[HSE06] Sn3Ge3Cl16 in P1, +1.5% uniaxial strain along [100]: calculated min. direct gap = 2.460 eV, m_h* (harmonic average over directions) = 1.115 mₑ
[r²SCAN] LaNiO3 in Imma: D(E) averaged from about 0.2 eV below to about 0.2 eV above E_F = 0.291 states/eV per atom
[PBEsol] monoclinic Ta₃SnO₈ in P2, with the lattice vectors of V₃SnO₈: D(E) averaged from about 0.4 eV below to about 0.4 eV above E_F = 0.269 states/eV per atom
[PBEsol+D3] monoclinic Ca₂LuSbO₆ in C2/m: E_f = -2.81 eV per atom
[BEEF-vdW] hexagonal Sc₄GaC₂Sb in P-6m2: D(E) averaged from about 0.2 eV below to about 0.2 eV above E_F = 0.350 states/eV per atom
[EAM (force field)] orthorhombic Ni₂AgCu₅ in Pmm2, uniaxially strained by -3% along [100]: atomic volume = 12.4 Å3/atom
[r2SCAN+D3(BJ)] trigonal TaNbS₂Te₂ in P3m1: E_f = -0.80 eV per atom
[SevenNet-l3i5 (machine-learned potential)] rhombohedral LuY₂Fe₉ in R-3m: atomic volume = 15.1 Å3/atom
[r²SCAN] monoclinic Tl₄C₂SeS₅ in C2: atomic volume = 26.1 Å3/atom
[LDA] Cr3Au5 in Cmmm, at 6 GPa (remark: not the ground state): D(E) averaged from about 0.2 eV below to about 0.2 eV above E_F = 1.044 states/eV per atom, spin polarisation in the vicinity of the Fermi level = 39.58 %, maximum local spin moment = 3.374 Bohr magnetons
[r²SCAN] tetragonal NiPdHg₂ in P4/mmm (remark: doubtful): mean Fermi velocity ⟨v_F⟩ = 4.660 10⁵ m/s
[r2SCAN+rVV10] InBi in P4/nmm, +1% uniaxial strain along [110] (remark: doubtful: the k-mesh, or the interpolation on it, may be too coarse): D(E) averaged from about 0.2 eV below to about 0.2 eV above E_F = 0.233 states/eV per atom, mean Fermi velocity ⟨v_F⟩ = 6.141 10⁵ m/s